Simulation summary

| Crystal | Space group | System | Functional | Remark | Result |
|---|---|---|---|---|---|
| YFI<sub>2</sub> | P6<sub>3</sub>/mmc, No. 194 | under biaxial strain of +3% in the (11-20) plane | DD-RSH-CAM | - | calculated smallest valence-to-conduction band gap at the same k-point 4.552 eV |
| ordered In<sub>0.5</sub>Al<sub>0.5</sub>P | Pmn2<sub>1</sub>, No. 31 | - | DFT (PBEsol) | - | average volume per atom 23 Å³ per atom |
| InTi<sub>2</sub> | Cmcm, No. 63 | -2.25% (001) biaxial strain, out-of-plane dimension fixed | DFT (PBEsol) | without LO-TO splitting | top zone-centre optical mode 297 cm^-1 |
| In<sub>2</sub>LiSbTe<sub>2</sub> | I-4m2, No. 119 | - | r2SCAN meta-GGA | - | average volume per atom 34 Å³ per atom |
| Al<sub>3</sub>CuLa<sub>3</sub>Ge<sub>2</sub> | P-62m, No. 189 | - | r2SCAN meta-GGA | - | mass density 5.748 g/cm^3; mean nearest-neighbour distance 2.850 Å; cell parameter a 7.345 Å; unit-cell edge length c 4.367 Å; ⟨d⟩ from the Cu site to its 9 NNs 2.798 Å |
| Cs2H6GeO6 | R-3 | - | r2SCAN meta-GGA | - | electron effective mass m* 0.43 m0 |
| Ca<sub>2</sub>BaSb<sub>2</sub> | P-3m1, No. 164 | - | EV93 | - | hole effective mass (harmonic mean over directions) 0.609 m0 |
| ThLi<sub>2</sub>K<sub>2</sub>O<sub>4</sub> | C2/m, No. 12 | - | r2SCAN meta-GGA | - | average volume per atom 16 Å³ per atom |
| Sn<sub>8</sub>AuAg | C222, No. 21 | - | SevenNet-0 (machine-learned potential) | - | polycrystalline shear modulus in the Voigt-Reuss-Hill approximation 6.88 GPa; VRH Young's modulus 19.67 GPa; highest Gamma-point phonon wavenumber of the calculated cell 111.6 cm^-1; ν<sub>VRH</sub> 0.430; longitudinal wave speed c<sub>L</sub> in a polycrystal 2.675 km s⁻¹; speed of sound (shear waves, polycrystal) 0.939 km s⁻¹ |
| CoAg<sub>5</sub> | P4/mmm, No. 123 | - | r2SCAN meta-GGA | - | electronic DOS in a window of about ±0.4 eV centered on the Fermi energy 0.401 states/eV per atom; highest Gamma-point phonon wavenumber of the calculated cell 199.6 cm^-1; maximum atom-resolved spin moment 2.112 μ_B |
| cubic antiperovskite Rb<sub>3</sub>OBr | - | - | PET-OMAD-S+D3(BJ) (machine-learned potential) | - | average volume per atom 30 Å³ per atom |
| dehydroxylated pyrophyllite (Al2Si4O11) | P-1 | - | HSE06+D3(BJ) | - | calculated smallest valence-to-conduction band gap at the same k-point 6.181 eV |
| KLa2NbO6 | C2/m | +1% biaxial strain in the (001) plane | HSE06 hybrid DFT | - | cell parameter a 12.87 Å; length of lattice vector b 5.837 Å; unit-cell edge length c 8.847 Å; mass density 5.268 g/cm^3; mean nearest-neighbour distance 2.128 Å; d<sub>min</sub>(K–first shell) 2.645 Å |
| silver hexafluoroantimonate | R-3, No. 148 | P = 3 GPa | DFT (PBEsol) | - | volumetric strain -19.95 % |
| GaCo<sub>2</sub>Ru | Fm-3m, No. 225 | at the lattice parameters of FeCo<sub>2</sub>Ga | r²SCAN+SOC | - | electronic DOS in a window of about ±0.2 eV centered on the Fermi energy 0.349 states/eV per atom; maximum atom-resolved spin moment 1.615 μ_B; maximum absolute local orbital moment 0.048 μ_B |
| AlZnBO<sub>4</sub> | I-4, No. 82 | - | SevenNet-0 (machine-learned potential) | - | polycrystalline shear modulus in the Voigt-Reuss-Hill approximation 60.86 GPa; VRH Young's modulus 159.2 GPa; C11 217.2 GPa; C12 102.8 GPa; C13 110.1 GPa; C33 168.7 GPa |